Calculated properties

[r²SCAN+rVV10//rev-vdW-DF2] CH2OH on the Ru(0001) surface at a 2,3-dimethyl-1,3-butadiene precoverage of 1.3 molecules nm⁻², 1.59 nm² cell, dmbd: 2,3-dimethylbutadiene (remark: the same calculation in rev-vdW-DF2 missed its lab check on clean surfaces; the clean surface's cell may differ in width): change in adsorption energy relative to the clean surface (positive = weaker binding) = 0.18 eV
[rev-vdW-DF2] CH3CH(CH3)OH(ads) on Ir(111) with an initial acetylacetonate coverage of 3.1 per nm², 1.61 nm² cell, acac: acetylacetonate (remark: this method missed its lab check on clean surfaces; the layer has a lower arrangement that the search missed; the search may have missed a lower arrangement of the layer; the clean surface's cell may differ in width; it binds differently on the clean surface): change in adsorption energy relative to the clean surface (positive = weaker binding) = 0.34 eV
[RPBE//rev-vdW-DF2] CH3CH(CH3)OH adsorbed on Mo(110) precovered with 1.7 C6H6 per nm², 1.75 nm² cell (remark: the same calculation in rev-vdW-DF2 missed its lab check on clean surfaces; the clean surface's cell may differ in width): change in adsorption energy relative to the clean surface (positive = weaker binding) = 0.38 eV
[RPBE//rev-vdW-DF2] atomic Al adsorbed on Rh(111) precovered with 11.4 Al per nm², 1.57 nm² cell (remark: the same calculation in rev-vdW-DF2 missed its lab check on clean surfaces; the surface itself rearranges; the layer has a lower arrangement that the search missed; the search may have missed a lower arrangement of the layer; the clean surface's cell may differ in width): change in adsorption energy relative to the clean surface (positive = weaker binding) = -0.11 eV